First-principles data

Within PBEsol, the band of the Si-O stretch of O bonded to Mg and Si (one mode per cell) at the reacting site after the step Mg-O-H* + Hf(NMe2)4 → Mg-O-Hf(NMe2)3* + HNMe2 (earlier: MgCp2 binds at O-H and loses Cp as CpH, then H2O replaces the grafted group's Cp with OH, releasing CpH) on α-cristobalite SiO2(101) with 4.9 single silanols per nm² (1.6 nm² cell) (remark: such values missed their lab check in r2SCAN+rVV10; the product may have lower forms) is found to have a harmonic wavenumber of 1092 cm-1.